Computed values

low-density non-crystalline InGaZnO₄ (mass density 4.75 g/cm³), O atom (neighbours Ga at 1.84 Å (which has 4 O), Ga at 1.96 Å (4 O), In at 2.08 Å (4 O)), defect-free, melt-quenched sample 6, broadened by 1 eV, energy scale aligned to the experimental peak of ZnO by LAK with a full core hole on r2SCAN geometries (remark: not checked against measurements; a learned potential made the glass) → absolute height of the 1st of 2 peaks in the oxygen K-edge absorption spectrum 1.05 Mb, O K-edge XAS peak cross-section (peak 2 of 2) 0.88 Mb
amorphous-phase In₂O₃, mean spectrum of 56 random O atoms, free of defects, 1 eV spectral broadening, measured ZnO peak used as the energy calibration standard by r2SCAN with a full core hole (remark: not checked against measurements; a learned potential made the glass) → absolute height of the 1st of 2 peaks in the oxygen K-edge absorption spectrum 1.03 Mb, O K-edge XAS peak cross-section (peak 2 of 2) 0.71 Mb
amorphous In-Ga-Zn-O (In:Ga:Zn = 3:2:1), O atom (neighbours Ga at 1.85 Å (which has 4 O), Ga at 1.88 Å (4 O), Zn at 1.96 Å (5 O), In at 2.52 Å (6 O)), defect-free, melt-quenched sample 3, broadened by 1 eV, energy scale aligned to the experimental peak of ZnO by r2SCAN with half a core hole (remark: not checked against measurements; a learned potential made the glass) → absolute height of the 1st of 2 peaks in the oxygen K-edge absorption spectrum 1.08 Mb, O K-edge XAS peak cross-section (peak 2 of 2) 1.21 Mb
a-InGaO (In:Ga = 3:1), O atom (neighbours In at 2.10 Å (which has 5 O), In at 2.14 Å (5 O), In at 2.18 Å (5 O); 2.86 Å from the defect) at an O vacancy (charge +2; the missing O was bonded to 4 In; nearest metals In at 2.2 Å, In at 2.4 Å, In at 2.7 Å, In at 2.7 Å and In at 3.3 Å), broadening = 1 eV, energy calibrated to expt. ZnO peak by r2SCAN with half a core hole (remark: not checked against measurements; a learned potential made the glass; includes a lasting rearrangement of the glass) → absolute height of the 1st of 2 peaks in the oxygen K-edge absorption spectrum 0.95 Mb, O K-edge XAS peak cross-section (peak 2 of 2) 0.97 Mb
amorphous In-Zn oxide (In:Zn = 5:1), O atom (neighbours Zn at 2.03 Å (which has 4 O), In at 2.15 Å (6 O), In at 2.15 Å (6 O), In at 2.39 Å (6 O)), defect-free, quenched sample 4, 1 eV broadening, energy scale calibrated to ZnO's measured peak by r2SCAN with half a core hole (remark: not checked against measurements; a learned potential made the glass) → absolute height of the 1st of 3 peaks in the oxygen K-edge absorption spectrum 0.94 Mb, O K-edge XAS peak cross-section (peak 2 of 3) 1.05 Mb, O K-edge XANES peak cross-section (peak 3 of 3) 0.94 Mb
a-GaZnO (Ga:Zn = 1:2), O atom (neighbours Ga at 1.87 Å (which has 4 O), Zn at 1.94 Å (4 O), Zn at 2.02 Å (4 O), Zn at 2.06 Å (4 O)), defect-free, melt-quenched sample 6, broadened by 1 eV, energy scale aligned to the experimental peak of ZnO by LAK with a full core hole on r2SCAN geometries (remark: not checked against measurements; a learned potential made the glass) → absolute height of the 1st of 2 peaks in the oxygen K-edge absorption spectrum 1.20 Mb, O K-edge XAS peak cross-section (peak 2 of 2) 1.06 Mb
a-InGaO (In:Ga = 1:5), O atom (neighbours Ga at 1.80 Å (which has 4 O), Ga at 1.83 Å (4 O), Ga at 2.00 Å (5 O)), defect-free, melt-quenched sample 7, broadened by 1 eV, energy scale aligned to the experimental peak of ZnO by LAK with a full core hole on r2SCAN geometries (remark: not checked against measurements; a learned potential made the glass) → absolute height of the 1st of 4 peaks in the oxygen K-edge absorption spectrum 0.99 Mb, O K-edge XAS peak cross-section (peak 2 of 4) 0.93 Mb, O K-edge XANES peak cross-section (peak 3 of 4) 0.81 Mb, photoabsorption cross-section σ at O K-edge peak 4 of 4 0.42 Mb
amorphous In-Ga-Zn oxide (In:Ga:Zn = 2:1:2), O atom (neighbours Ga at 1.85 Å (which has 4 O), Ga at 1.85 Å (4 O), In at 2.31 Å (5 O); 2.44 Å from the defect) at an O vacancy (charge 0; the missing O was bonded to 2 In and 2 Ga; nearest metals In at 1.9 Å, Ga at 2.1 Å, Ga at 2.2 Å, In at 2.4 Å and Zn at 2.9 Å), 1 eV broadening, energy scale calibrated to ZnO's measured peak by r2SCAN with half a core hole (remark: not checked against measurements; a learned potential made the glass; it may ionize in a larger cell) → absolute height of the 1st of 3 peaks in the oxygen K-edge absorption spectrum 0.89 Mb, O K-edge XAS peak cross-section (peak 2 of 3) 0.90 Mb, O K-edge XANES peak cross-section (peak 3 of 3) 0.50 Mb
amorphous In-Ga-Zn oxide (In:Ga:Zn = 2:3:1), O atom (neighbours Ga at 1.96 Å (which has 4 O), In at 2.22 Å (5 O), In at 2.27 Å (5 O), In at 2.30 Å (6 O); 2.42 Å from the defect) at an O vacancy (charge +2; the missing O was bonded to 4 In; nearest metals In at 2.2 Å, In at 2.4 Å, In at 2.6 Å, Ga at 2.7 Å and In at 2.8 Å), 1 eV broadening, energy scale calibrated to ZnO's measured peak by LAK with a full core hole on r2SCAN geometries (remark: not checked against measurements; a learned potential made the glass) → absolute height of the 1st of 4 peaks in the oxygen K-edge absorption spectrum 1.60 Mb, O K-edge XAS peak cross-section (peak 2 of 4) 0.59 Mb, O K-edge XANES peak cross-section (peak 3 of 4) 0.44 Mb, photoabsorption cross-section σ at O K-edge peak 4 of 4 0.46 Mb
amorphous In-Ga-Zn-O (In:Ga:Zn = 1:4:1), O atom (of a hydroxyl; neighbours Ga at 1.97 Å (which has 5 O), Ga at 2.03 Å (5 O); H at 0.976 Å; 0.98 Å from the defect) at interstitial H (charge +1; as a hydroxyl; nearest metals Ga at 2.5 Å, Ga at 2.5 Å, Ga at 2.7 Å, Ga at 2.7 Å and Ga at 2.8 Å), broadening = 1 eV, energy calibrated to expt. ZnO peak by LAK with a full core hole on r2SCAN geometries (remark: not checked against measurements; a learned potential made the glass) → absolute height of the 1st of 3 peaks in the oxygen K-edge absorption spectrum 1.68 Mb, O K-edge XAS peak cross-section (peak 2 of 3) 0.82 Mb, O K-edge XANES peak cross-section (peak 3 of 3) 0.76 Mb
a-InZnO (In:Zn = 1:5), O atom (neighbours Zn at 1.98 Å (which has 4 O), Zn at 1.98 Å (4 O), In at 2.18 Å (6 O), In at 2.18 Å (6 O)), defect-free, melt-quenched sample 3, broadened by 1 eV, energy scale aligned to the experimental peak of ZnO by r2SCAN with a full core hole (remark: not checked against measurements; a learned potential made the glass) → absolute height of the 1st of 3 peaks in the oxygen K-edge absorption spectrum 1.33 Mb, O K-edge XAS peak cross-section (peak 2 of 3) 0.64 Mb, O K-edge XANES peak cross-section (peak 3 of 3) 0.70 Mb
amorphous In-Zn oxide (In:Zn = 1:2), O atom (neighbours In at 2.04 Å (which has 5 O), In at 2.10 Å (6 O), In at 2.20 Å (5 O), Zn at 2.40 Å (5 O)), defect-free, quenched sample 4, 1 eV broadening, energy scale calibrated to ZnO's measured peak by LAK with a full core hole on r2SCAN geometries (remark: not checked against measurements; a learned potential made the glass) → absolute height of the 1st of 5 peaks in the oxygen K-edge absorption spectrum 0.78 Mb, O K-edge XAS peak cross-section (peak 2 of 5) 0.68 Mb, O K-edge XANES peak cross-section (peak 3 of 5) 0.66 Mb, photoabsorption cross-section σ at O K-edge peak 4 of 5 0.68 Mb, photoabsorption cross-section σ at O K-edge peak 5 of 5 0.38 Mb
amorphous In-Ga-Zn-O (In:Ga:Zn = 10:1:1), O atom (neighbours Ga at 1.80 Å (which has 4 O), In at 2.07 Å (6 O), In at 2.10 Å (6 O)), defect-free, melt-quenched sample 6, broadened by 1 eV, energy scale aligned to the experimental peak of ZnO by r2SCAN with half a core hole (remark: not checked against measurements; a learned potential made the glass) → absolute height of the 1st of 5 peaks in the oxygen K-edge absorption spectrum 1.16 Mb, O K-edge XAS peak cross-section (peak 2 of 5) 0.96 Mb, O K-edge XANES peak cross-section (peak 3 of 5) 0.91 Mb, photoabsorption cross-section σ at O K-edge peak 4 of 5 0.84 Mb, photoabsorption cross-section σ at O K-edge peak 5 of 5 0.41 Mb
a-InGaO (In:Ga = 1:1), mean spectrum of 8 random O atoms, defect-free, melt-quenched sample 6, broadened by 1 eV, energy scale aligned to the experimental peak of ZnO by r2SCAN with half a core hole (remark: not checked against measurements; a learned potential made the glass) → O K-edge peak absorption cross section (single peak) 1.16 Mb
amorphous Ga-Zn oxide (Ga:Zn = 5:1), O atom (neighbours Ga at 1.83 Å (which has 4 O), Ga at 1.84 Å (4 O), Ga at 1.91 Å (4 O)), defect-free, quenched sample 5, 1 eV broadening, energy scale calibrated to ZnO's measured peak by r2SCAN with half a core hole (remark: not checked against measurements; a learned potential made the glass) → absolute height of the 1st of 2 peaks in the oxygen K-edge absorption spectrum 0.72 Mb, O K-edge XAS peak cross-section (peak 2 of 2) 1.37 Mb
a-InZnO (In:Zn = 2:1), O atom (neighbours Zn at 1.98 Å (which has 5 O), In at 2.06 Å (5 O), In at 2.24 Å (6 O)), defect-free, melt-quenched sample 3, broadened by 1 eV, energy scale aligned to the experimental peak of ZnO by r2SCAN with a full core hole (remark: not checked against measurements; a learned potential made the glass) → absolute height of the 1st of 2 peaks in the oxygen K-edge absorption spectrum 0.83 Mb, O K-edge XAS peak cross-section (peak 2 of 2) 0.66 Mb
amorphous Ga-Zn oxide (Ga:Zn = 1:5), O atom (neighbours Ga at 1.90 Å (which has 4 O), Zn at 1.96 Å (4 O), Zn at 1.98 Å (4 O), Zn at 2.36 Å (5 O)), defect-free, quenched sample 4, 1 eV broadening, energy scale calibrated to ZnO's measured peak by r2SCAN with half a core hole (remark: not checked against measurements; a learned potential made the glass) → absolute height of the 1st of 2 peaks in the oxygen K-edge absorption spectrum 1.30 Mb, O K-edge XAS peak cross-section (peak 2 of 2) 0.54 Mb
amorphous In-Ga-Zn-O (In:Ga:Zn = 1:3:6), O atom (of a hydroxyl; neighbours Zn at 1.96 Å (which has 4 O), In at 2.03 Å (4 O); H at 0.993 Å; 0.99 Å from the defect) at interstitial H (charge +1; as a hydroxyl; nearest metals Zn at 2.5 Å, Ga at 2.7 Å, In at 2.8 Å, Zn at 3.0 Å and Zn at 3.1 Å), broadening = 1 eV, energy calibrated to expt. ZnO peak by r2SCAN with a full core hole (remark: not checked against measurements; a learned potential made the glass) → absolute height of the 1st of 2 peaks in the oxygen K-edge absorption spectrum 1.28 Mb, O K-edge XAS peak cross-section (peak 2 of 2) 0.50 Mb
a-InZnO (In:Zn = 1:1), O atom (neighbours Zn at 2.06 Å (which has 4 O), Zn at 2.17 Å (5 O), In at 2.22 Å (6 O), In at 2.29 Å (6 O), In at 2.29 Å (6 O)), defect-free, melt-quenched sample 6, broadened by 1 eV, energy scale aligned to the experimental peak of ZnO by LAK with a full core hole on r2SCAN geometries (remark: not checked against measurements; a learned potential made the glass) → absolute height of the 1st of 2 peaks in the oxygen K-edge absorption spectrum 1.08 Mb, O K-edge XAS peak cross-section (peak 2 of 2) 0.87 Mb
amorphous In-Ga-Zn-O (In:Ga:Zn = 2:1:3), O atom (neighbours Ga at 1.81 Å (which has 4 O), Zn at 2.03 Å (4 O), In at 2.07 Å (5 O)), defect-free, melt-quenched sample 7, broadened by 1 eV, energy scale aligned to the experimental peak of ZnO by r2SCAN with a full core hole (remark: not checked against measurements; a learned potential made the glass) → absolute height of the 1st of 3 peaks in the oxygen K-edge absorption spectrum 0.66 Mb, O K-edge XAS peak cross-section (peak 2 of 3) 1.02 Mb, O K-edge XANES peak cross-section (peak 3 of 3) 0.74 Mb
amorphous In-Ga-Zn-O (In:Ga:Zn = 3:1:1), O atom (of a hydroxyl; neighbours Zn at 1.94 Å (which has 4 O), In at 2.29 Å (5 O), In at 2.33 Å (6 O); H at 0.969 Å; 0.97 Å from the defect) at interstitial H (charge +1; as a hydroxyl; nearest metals Zn at 2.3 Å, Zn at 2.5 Å, In at 2.6 Å, In at 2.8 Å and In at 2.8 Å), broadening = 1 eV, energy calibrated to expt. ZnO peak by r2SCAN with half a core hole (remark: not checked against measurements; a learned potential made the glass; includes a lasting rearrangement of the glass) → absolute height of the 1st of 3 peaks in the oxygen K-edge absorption spectrum 1.06 Mb, O K-edge XAS peak cross-section (peak 2 of 3) 1.04 Mb, O K-edge XANES peak cross-section (peak 3 of 3) 0.68 Mb